Computed values

KCd2AlO4 (space group I-42m) | HSE06 | calculated Eg^dir: 3.04 eV | bandgap calculated with spin–orbit coupling (SOC): 2.72 eV
BaAg2TiS4(001) slab (space group I222) | r²SCAN+rVV10 | surface energy σ: 0.46 J/m²
Mg2Sc3Hf3N8 (space group C2/m), (110) surface | r²SCAN | surface energy σ: 1.42 J/m²
Mn3Fe2Ge2Si (space group Cm), H interstitial defect | r²SCAN | H–host binding energy for a single guest atom: -0.13 eV | V(host + one H atom) − V(host): 1.9 Å³ | net spin moment change of the simulation cell after inserting one hydrogen atom: 0.21 μB | net moment loss −ΔM on addition of one H atom: -0.21 μB
Ba4Hf3O8(O2)2 (space group C2/c) | r²SCAN+rVV10 | E_form: -3.23 eV per atom
Ag2Ta4O11 (space group C2/c) | r²SCAN | average volume per atom: 12.7 Å3/atom
Ca10(O2)(PO4)6 (space group P-3) | r²SCAN | E_form: -3.09 eV per atom
Sc7Ta2N7 (space group I4/mmm) | r²SCAN | mass per unit volume: 6.47 g/cm^3 | signed distance to the hull of all other phases (positive above): 70 meV atom⁻¹ | E_coh per atom: 6.69 eV per atom | electronic DOS g(EF): 0.31 per eV per atom
SnVO3(PO4) (space group P-1) | G0W0 from r²SCAN | calculated G0W0 band gap: 6.20 eV
Ba4TcO6 (space group R-3c) | r²SCAN | E_form: -2.61 eV per atom
Co2Sn3Te3 (space group R-3) | r²SCAN+rVV10 | E_form: -0.24 eV per atom
Nd2CuInS5(101) slab (space group Pnma) | r²SCAN (remark: 4f levels left out) | valence band maximum below the vacuum level: 5.17 eV
In3SbSe6 (space group C2/m) | HSE06 with spin-orbit coupling | Eg,dir − Eg (HSE06+SOC): 0.55 eV | HSE06 energy gap without minus with spin-orbit interaction: 0.03 eV
KNb2O4 (space group Pmma), no spin | r²SCAN | average volume per atom: 14.4 Å3/atom
CsHf2Ti4GaSi9Te2 (space group P-4m2) | r²SCAN | mass per unit volume: 6.09 g/cm^3 | signed distance to the hull of all other phases (positive above): 73 meV atom⁻¹ | E_coh per atom: 4.93 eV per atom | electronic DOS g(EF): 0.19 per eV per atom
MgNi4O8 (space group R-3m) | r²SCAN+U | E_form: -1.19 eV per atom
BPH (space group P3m1), Si atom occupying a P lattice site | the study of a defect (r²SCAN+rVV10, against HSE06's band edges) | energy of formation of the defect with the Fermi energy at the gap centre, in the growth limit that favours it: 0.31 eV
WOsSi (space group F-43m) | r²SCAN | K0: 258 GPa
Ag2SnF8 (space group C2/m) | HSE06 | calculated Eg^dir: 2.70 eV
Cd4S7 (space group R3) | G0W0 with spin-orbit coupling | calculated VBM–CBM gap: 2.41 eV
BaGaThN3 (space group C2/c) | HSE06 | calculated Eg^dir: 3.18 eV | bandgap calculated with spin–orbit coupling (SOC): 3.12 eV
Pt5Al6O12 (space group P-62m) | r²SCAN | E_form: -2.22 eV per atom
Sc2Ga4O9 (space group P-3c1) | HSE06 | net magnetization: 0.00 μ_B/atom
CsB2C4N (space group Amm2) | r²SCAN+rVV10 | E_form: -0.50 eV per atom
BeGa2Se4 (space group Pmn2_1) | r²SCAN+rVV10 | net magnetization: 0.00 μ_B/atom
Lu8Si8O27 (space group P1), neutral Si vacancy, Si-rich | r²SCAN | energy of formation: 5.05 eV
famatinite InGa3As4 | HSE06+D3 | net magnetization: 0.00 μ_B/atom
HgBe2Te3 (space group Cmc21) | r²SCAN+rVV10 | average volume per atom: 25.8 Å3/atom
Pb2Sc14N10S3 (space group P-6m2) | r²SCAN | K0: 129 GPa
Nb5Ge3B (space group P6_3/mcm) | r²SCAN | average volume per atom: 15.4 Å3/atom
In2GaAlSb4 (space group I-4), (101) surface | r²SCAN | surface energy σ: 0.64 J/m²
β-NaVO3 (space group Pnma) | r²SCAN | modulus of rigidity (G): 22 GPa | elastic modulus: 58 GPa